Simulation summary

| formula | symmetry | functional | remark | formation energy referenced to the Cc phases of CuAlSSe and AgAlSSe [meV atom⁻¹] |
|---|---|---|---|---|
| triclinic Ag1 Al2 Cu1 S2 Se2 | P1 | PW91 | doubtful: it includes the strain energy of another functional's geometry | 10.86 |